{"formula": "B4 zinc oxide", "case": "Te atom occupying an O lattice site, net spin 1 μB at charge +1 and 0 μB at charge 0", "xc": "DFT (r2SCAN)", "remark": "from an extrapolated curve; such values missed their lab check", "relaxation energy (charge +1, from the geometry of charge 0) [eV]": 0.42, "Huang Rhys factor (charge +1, from the geometry of charge 0)": 14}
{"formula": "3C-silicon carbide", "case": "Si on the C site, net spin 1 μB at charge +1 and 0 μB at charge 0", "xc": "DFT (r2SCAN)", "remark": "from an extrapolated curve; such values missed their lab check", "relaxation energy (charge +1, from the geometry of charge 0) [eV]": 0.18, "Huang Rhys factor (charge +1, from the geometry of charge 0)": 2.6}
{"formula": "InGaZnO4", "sg": "P2/m", "case": "Sn on Ga's site next to a vacancy of Ga, with its cations ordered, net spin 1 μB at charge -1 and 0 μB at charge -2", "xc": "DFT (r2SCAN)", "remark": "one charge is never the lowest (negative U); such values missed their lab check", "relaxation energy (charge -1, from the geometry of charge -2) [eV]": 0.41, "Huang Rhys factor (charge -1, from the geometry of charge -2)": 8.9, "effective phonon energy (charge -1, along the -1/-2 configuration coordinate) [meV]": 28, "relaxation energy (charge -2, from the geometry of charge -1) [eV]": 0.44, "Huang Rhys factor (charge -2, from the geometry of charge -1)": 9.8, "effective phonon energy (charge -2, along the -1/-2 configuration coordinate) [meV]": 29}
{"formula": "HfO2", "sg": "Pca21", "case": "interstitial O, net spin 0 μB at charge +2 and 1 μB at charge +1, in a metastable form at charge +1", "xc": "HISS", "remark": "a lower electronic state was found; one charge is never the lowest (negative U); such values missed their lab check", "relaxation energy (charge +2, from the geometry of charge +1) [eV]": 2.96, "Huang Rhys factor (charge +2, from the geometry of charge +1)": 44, "effective phonon energy (charge +2, along the +2/+1 configuration coordinate) [meV]": 66, "relaxation energy (charge +1, from the geometry of charge +2) [eV]": 3.90, "Huang Rhys factor (charge +1, from the geometry of charge +2)": 110, "effective phonon energy (charge +1, along the +2/+1 configuration coordinate) [meV]": 35}
{"formula": "α-Al2O3", "sg": "R-3c", "case": "interstitial Ta, net spin 0 μB at charge +3 and 1 μB at charge +2, in a metastable form at charge +2", "xc": "DD-r²SCAN", "remark": "one charge is never the lowest (negative U); it has rearranged away from the named sites; such values missed their lab check", "relaxation energy (charge +3, from the geometry of charge +2) [eV]": 1.21, "Huang Rhys factor (charge +3, from the geometry of charge +2)": 17, "effective phonon energy (charge +3, along the +3/+2 configuration coordinate) [meV]": 60, "relaxation energy (charge +2, from the geometry of charge +3) [eV]": 1.19, "Huang Rhys factor (charge +2, from the geometry of charge +3)": 17, "effective phonon energy (charge +2, along the +3/+2 configuration coordinate) [meV]": 59}